Calculated properties

crystal, symmetry, system, theory, remark, result
amorphous 2:1:3 indium-gallium-zinc oxide, -, "Zn atom (bonded to 3 O; 3.88 Å from the defect) at interstitial H (charge -1; as H on metal; nearest metals Ga at 1.6 Å, Zn at 1.9 Å, Zn at 3.1 Å, In at 3.2 Å and In at 3.3 Å)", r2SCAN meta-GGA, such values missed their lab check; a learned potential made the glass; usually not the lowest form at this charge; includes a lasting rearrangement of the glass, ⁶⁷Zn C_Q 50.8 MHz; quadrupolar asymmetry parameter η_Q 0.07
a single Co adatom on graphene under 1.5% of biaxial tension, -, -, transition-state theory on PBEsol with r2SCAN+rVV10's prefactor, the same calculation in r2SCAN+rVV10 missed its lab check on barriers; functionals disagree on its spin, site-to-site jump frequency per path along the easiest direction at 25 °C 9.2 s⁻¹; site-to-site jump frequency per path along the easiest direction at 100 °C 2100 s⁻¹; site-to-site jump frequency per path along the easiest direction at 250 °C 1.1e+06 s⁻¹; site-to-site jump frequency per path along the easiest direction at 400 °C 3.3e+07 s⁻¹
a-In-Ga-O (cation ratio In:Ga = 1:2), -, "O atom (bonded to 1 In and 2 Ga; 3.44 Å from the defect) at interstitial H (charge +1; as a hydroxyl; nearest metals Ga at 2.4 Å, Ga at 2.4 Å, Ga at 3.0 Å, Ga at 3.1 Å and In at 3.4 Å)", LAK on r2SCAN geometries, such values missed their lab check; a learned potential made the glass, electric quadrupole coupling constant C_Q of the O-17 nucleus -4.88 MHz
hexagonal Ti₃SiC₂, P6₃/mmc, "Ca diffusion by exchange with a vacancy, replacing silicon, with a silicon-site vacancy as its partner", RPBE on r2SCAN geometries, not checked against measurements, impurity–vacancy binding energy (positive if attractive) -0.08 eV
orthorhombic Hf₀.₅Zr₀.₅O₂ film between (001)-oriented tungsten electrodes, -, Hf atom (bonded to 1 H at 2.04 Å and 6 O at 2.06 to 2.26 Å; bonded to the added H; 2.9 Å into the orthorhombic Hf0.5Zr0.5O2 from the electrode's outer plane that the polarization points towards) at interstitial H (1.4 Å outside the electrode's outer plane that the polarization points towards) in a stack, r2SCAN ΔSCF, "atoms' shifts narrowly missed their lab check; one small model of the interface; without the defect, a final state screened by an electron from the metal, up to 1 eV under the poorly screened one; a final state screened by an electron from the metal, up to 1 eV under the poorly screened one; the frozen core made Hf's shifts 21% too large in test molecules", change in the same atom's Hf 4f binding energy on introducing the defect 0.14 eV
amorphous Al2O3 between W(110) electrodes with 6.2 more O per nm², -, O atom (bonded to 3 Al at 1.82 to 1.88 Å; 2.8 Å from the defect's centre; 3.3 Å into the amorphous Al2O3 from the electrode's outer plane) at interstitial O (1.3 Å outside the electrode's outer plane) in a stack, r2SCAN meta-GGA, "one small model of the interface; the stack has a lower, rebuilt form", "O Bader charge (ground state) -1.71 e; change in the atom's electron count on creating its core hole, for bands within about 1 eV of the Fermi level 0.00"
"dimerized Si(100) (2×1) fully covered by OH/H pairs, one per dimer, with the OH groups in line along one side of the row", -, "N atom (in a molecule with no bond to the surface; bonded to H, N and C) of intact adsorbed benzotriazole, surface concentration Γ = 0.85 nm⁻²", r2SCAN ΔSCF on r2SCAN+rVV10 geometries, "its lab check passed, but had no case like this; the surface is metastable, as it has a lower form; less sure, as electrons probably drifted into a level that the hole pulls down", "E_B(N 1s) (adsorbate-free surface E_vac = 0, calibrated to one experimental line) 406.41 eV"
one Ta adatom on strained Mo(110) (ε_xx = ε_yy = +1.5%), -, -, transition-state theory on r2SCAN+rVV10, not checked against measurements, site-to-site jump frequency per path along the easiest direction at 25 °C 500 s⁻¹; site-to-site jump frequency per path along the easiest direction at 100 °C 39000 s⁻¹; site-to-site jump frequency per path along the easiest direction at 250 °C 5.6e+06 s⁻¹; site-to-site jump frequency per path along the easiest direction at 400 °C 8.9e+07 s⁻¹
rutile SnO₂, P4₂/mnm, "Sc_Sn defect, lowest-energy structure taken separately for each charge", HSEsol, not checked against measurements, "ΔV_rel (q = -1, E_F = E_V) 2.3 Å³; relaxation volume for q = -1, E_F at the CBM -6.3 Å³; change in formation energy per unit tensile biaxial strain in the (001) plane for charge state -1 with the Fermi level at the valence band maximum -46 meV/%; linear coefficient of E_f(ε) for uniaxial stress in the [100] direction, ε > 0 in tension, charge state -1, ε_F at the VBM -9 meV/%"
amorphous InGaZnO₄ with 6.9 OH/nm², -, "band of the antisymmetric C-H stretch of CH2 bonded to C and N (2 modes per cell) at the reacting site before the step O-SiH2(NEt2)* + H2O → O-SiH2(OH)* + HNEt2 (earlier: SiH2(NEt2)2 binds at O-H and loses NEt2 as HNEt2), 1.2 nm² surface cell", DFT (PBEsol), "not checked against measurements; one small patch, and a learned potential made the glass", "integrated IR absorption intensity per cell, polarised along the surface normal 5.4 km/mol"
gaseous [ZnF2]2, -, name: zinc difluoride dimer, binary-encounter-Bethe (BEB) theory on G0W0 levels//ωB97X-D3(BJ), this method missed its lab check, maximum of the total ionization cross section σ_ion(E) for electron collisions 10.2 Å²
cubic AlAs, F-43m, "(111)[11-2] shear at a constant hydrostatic pressure of 4 GPa, other stress components relaxed, stress and strain relative to the hydrostatic state", r2SCAN meta-GGA, -, minimum acoustic wave modulus ρv_min² (31.5% shear strain) 6.5 GPa
layered hexagonal (held flat) ZnO with Na on 8.33% of the cation sites and In on 8.33% of the cation sites, -, "stress-free, one quasi-random Zn40Na4In4O48 cell", r2SCAN+rVV10, not checked against measurements, ΔE vs. wurtzite (B4) 58.3 meV per formula unit
"V-doped Ge (Fd-3m, 6.8×10²⁰ cm⁻³, 1.56 at.% substitutional V)", -, "periodic dopants in charge state q = 0, undoped lattice parameters from r2SCAN, w/o SOC, CB edge taken as E_c(L)", HSE06 on r2SCAN geometries, this method missed its lab check; the band edge that is followed isn't the host's outermost in this method, calculated dopant-induced band-gap change ΔE_g between host-derived band edges 0.142 eV
trigonal Ni₂Al₃, P-3m1, "Rh diffusion by exchange with a vacancy, substitutional on the Al site, paired with an Al vacancy, chemical potentials limited by the elemental phases or spontaneous vacancy formation, competing compounds neglected", optB86b-vdW on r2SCAN geometries, the same calculation in r2SCAN missed its lab check; diffusion in real samples may be far faster, diffusion activation energy at the equilibrium vacancy concentration under Ni-rich conditions 2.87 eV; diffusion activation energy at the equilibrium vacancy concentration under Al-rich conditions 3.90 eV
amorphous 2:2:1 indium-gallium-zinc oxide, -, "O atom (bonded to 3 In; 3.22 Å from the defect) at interstitial H (charge +1; as a hydroxyl; nearest metals In at 2.7 Å, Zn at 2.9 Å, In at 3.0 Å, Zn at 3.0 Å and In at 3.0 Å)", HSE06 on r2SCAN geometries, such values missed their lab check; a learned potential made the glass; includes a lasting rearrangement of the glass, electric quadrupole coupling constant C_Q of the O-17 nucleus 5.50 MHz
zinc-blende GaAs, F-43m, "Cd on Ga's site, charge -1, atom: Ga with 4 As at 2.41 to 2.47 Å, 4.0 Å from the defect", r2SCAN meta-GGA, -, net Bader charge on Ga in the ground state 0.67 e; Bader charge difference Δq of Ga (defective minus pristine crystal) 0.00 e
gas-phase ion-pair dissociation e⁻ + NbI₅ → NbI₄⁺ + I⁻ + e⁻, -, -, CCSD(T)//ωB97X-D3(BJ), not checked against measurements, thermochemical threshold E_th(0 K) 5.39 eV
"HI* on Si-terminated RhSi(011) (MnP prototype, b < a < c) at a preadsorbed I coverage of 8.8 nm⁻²", -, supercell area of 1.58 nm², optB88-vdW//rev-vdW-DF2, the same calculation in rev-vdW-DF2 missed its lab check on clean surfaces, adsorption energy ΔE_ads (exothermic negative) -0.38 eV
hydroxylated β-Ga₂O₃(010) with a terminal-OH coverage of 5.8 per nm² and a bridging-OH coverage of 5.8 per nm², -, "reaction O-GaMe2* + O → O-GaOMe* + Me (ligand's substitution by a radical; following O-H* + GaMe3 → O-GaMe2* + CH4; the grafted Ga is bonded to one O and one OH of the surface), 1.37 nm² supercell", HSE06-D3(BJ)//r2SCAN+rVV10, not checked against measurements; a lower path may exist, activation barrier relative to the adsorbed state 0.43 eV; E_TS relative to separated reactants 0.12 eV; ΔE‡_rev (adsorbed products) 1.75 eV
"dimerized Ge(100) (2×1) fully covered by OH/H pairs, one per dimer, with the OH groups in line along one side of the row", -, "C atom (in C2H6In; bonded to 3 H and In; one of 2 alike) of the adsorbed product of the step O-H* + InMe3 → O-InMe2* + CH4, surface concentration Γ = 0.78 nm⁻²", HSE06 ΔSCF on r2SCAN+rVV10 geometries, not checked against measurements; the product may have lower forms, C 1s CLS (ref.: C bonded to 3 H and In in InMe3 gas) -0.95 eV
amorphous In-Zn oxide (In:Zn = 2:1), -, "O atom (bonded to 3 In; 3.99 Å from the defect) at an O vacancy holding one H (charge -1; as H on metal; the missing O was bonded to 3 In; nearest metals In at 1.8 Å, In at 2.0 Å, In at 3.0 Å, In at 3.5 Å and Zn at 3.5 Å)", HSE06 on r2SCAN geometries, "such values missed their lab check; a learned potential made the glass; it may ionize in a larger cell; metals trap two of the electrons, and in HSE06 such forms are almost never as stable as charge +1; includes a lasting rearrangement of the glass", electric quadrupole coupling constant C_Q of the O-17 nucleus 5.82 MHz
"Si(OH)₃-OH + HF + H₃PO₄ in water, Si-O bond cleavage", -, associative route in 1 M pre-associated etchant with 3 extra explicit solvent waters, r2SCAN-D4/SMD//B3LYP-D4, "this method missed its lab check; in ωB97M-V/SMD it lies below a neighboring minimum, so is no barrier from that side", Gibbs free energy of the second transition state (H transfer) relative to the separated reactants at 25 °C 16.9 kJ/mol
orthorhombic Mo₂C, Pbcn, "Nb diffusion by exchange with a vacancy, Mo-site substitution plus Mo vacancy, a < c < b cell convention", RPBE on r2SCAN geometries, the same calculation in r2SCAN missed its lab check, diffusion activation energy at constant vacancy concentration 2.55 eV